| formula | symmetry | system | theory | result |
|---|---|---|---|---|
| tetragonal Al2InNP2 | I-4m2, no. 119 | under uniaxial strain of -1.5% in the [001] direction | WC | ΔE vs. the undeformed cell 0.777 meV per atom; uniaxial stress σ (positive in tension) -0.870 GPa |
| tetragonal MgCsRbBrCl3 | I4mm, no. 107 | +3% (001) biaxial strain, out-of-plane dimension fixed | PBEsol+D3(BJ)+SOC | ΔE vs. the undeformed cell 9.034 meV per atom; average in-plane normal stress (+ tensile, − compressive) 1.532 GPa |
| rhombohedral Pb2ScLiO6 | R3, no. 146 | under uniaxial strain of +0.8% in the [11-20] direction | r²SCAN | ΔE vs. the undeformed cell 0.375 meV per atom; uniaxial stress σ (positive in tension) 1.202 GPa |
| monoclinic ZnMg3SeTe3 | Cm, no. 8 | -0.75% isotropic strain within the (100) plane | r²SCAN | ΔE vs. the undeformed cell 0.856 meV per atom; average in-plane normal stress (+ tensile, − compressive) -0.605 GPa |